First-principles data

a CuInP2S6-type monolayer of AgSbP2S6 (relaxed from a polar start) was studied in HSE06 on r2SCAN+rVV10 geometries (remark: not checked against measurements; it has no polar well), where its calculated VBM–CBM gap equals 2.40 eV.

An O atom (bonded to 1 In and 2 Ga at 1.83 to 2.21 Å) in indium gallium oxide (amorphous, 2 In per 1 Ga) (melt-quench model no. 4, without defects) was studied in LAK on r2SCAN geometries (remark: such values missed their lab check; a learned potential made the glass), where its ¹⁷O QCC (C_Q) equals 4.53 MHz.

Within rev-vdW-DF2, an ordered monolayer of the alcohol C18H38O (R-OH → RO* + ½ H2, R = octadecyl) on clean Cu(100) single-crystal surface (5.26 molecules/nm², 2 per cell) (remark: this kind of calculation missed its lab check) is found to have a ML thickness (top atom of uncoated substrate to top atom of film, leaving out H) of 21.6 angstrom.

A Ru$_{Ga}$ center in GaN (charge -1, spin 2, about Cs symmetry, nucleus: Ga with 4 N at 1.90 to 1.97 Å, 3.16 Å from the atom with the most spin, mean of 2 alike) was studied in PBEsol on HSE06 geometries (remark: the ground state is unsure; the isotropic part lacks core polarization), where its Fermi contact term for ⁶⁹Ga equals 11.8 MHz and its axial hyperfine coupling constant b of ⁶⁹Ga (with A∥ = a + 2b) equals 0.78 MHz.